Simulation summary

When P2O5 (R-3m) is calculated with r2SCAN+rVV10, the net magnetic moment is 0.0 μB/atom.
When Cr₃V₆B₂C₇ (Amm2, orthorhombic) is calculated with DFT-PBE, the net magnetic moment is 0.0 μB/atom.
When Cs2Te (Fm-3m) is calculated with optB86b-vdW, the net magnetic moment is 0.0 μB/atom.
We ran r2SCAN+rVV10 on Re₃Te₂S₂Cl (P1̄, triclinic) and found that its net magnetic moment is 0.0 μB/atom.
We ran DFT-r2SCAN on CrH₂ (Pnnm, orthorhombic) and found that its net magnetic moment is 0.0 μB/atom.
When ReTaO₆ (C2/m, monoclinic) is calculated with r2SCAN+rVV10, the net magnetic moment is 0.0 μB/atom.
When R8 Ge is calculated with DFT-r2SCAN, the net magnetic moment is 0.0 μB/atom.
When BiGd₂O₃Cl₃ (Pmmn, orthorhombic) is calculated with DFT-PBE, the net magnetic moment is 0.0 μB/atom.
When CsI (I4/mmm) is calculated with DFT-PBE, the net magnetic moment is 0.0 μB/atom.
We ran DFT-HSE06 on La₄O₄Br₃Cl (Amm2, orthorhombic) and found that its net magnetic moment is 0.0 μB/atom.
We ran DFT-r2SCAN on RhRb₃O₃ (Cmcm, orthorhombic) and found that its net magnetic moment is 0.0 μB/atom.
We ran DFT-PBE on Nb₂Tb₄O₁₁ (Cm, monoclinic) (remark: 4f moments left out) and found that its net magnetic moment is 0.0 μB/atom.